{"formula": "cubic AgScRb₂F₆", "sg": "Fm3̄m, No. 225", "case": "neutral V_{Rb}, 30-atom simulation cell", "xc": "vdW-DF2", "net spin moment of the cell [μB]": 1, "largest spin moment on one atom [μB]": 0.265}
{"formula": "orthorhombic AuScO₃", "sg": "Cmmm, No. 65", "case": "neutral V_{Sc}, 30-atom simulation cell", "xc": "AM05", "remark": "doubtful: the moment doesn't fit the electron count, so bands are partly filled on this k-mesh", "net spin moment of the cell [μB]": 2.773, "largest spin moment on one atom [μB]": 0.473}